DFT results

Within r2SCAN molecular dynamics, the recoil ejection of HfF3 from the surface of initially bare amorphous HfO2, then with 15.1 HF per nm² added (outward-normal kick to HfF3 (3× Hf-F surface bonds, Hf at −1.54 Å relative to the highest atom), 1.19 nm² cell area, 0 K, one trajectory, 14.88 eV recoil, fragment comprising the kicked atoms and ligands that remained bound to them, less any that dissociated) (remark: may be off, as the trajectory didn't conserve energy well; a learned potential made the glass) is found to have a restoring force on the departing fragment at 14.8 fs of 3.83 eV/Å, a restoring force on the departing fragment at 31.3 fs of 3.96 eV/Å, a restoring force on the departing fragment at 47.8 fs of 3.97 eV/Å, a restoring force on the departing fragment at 67.3 fs of 3.85 eV/Å, a restoring force on the departing fragment at 88.3 fs of 1.89 eV/Å and a restoring force on the departing fragment at 110.8 fs of -4.02 eV/Å.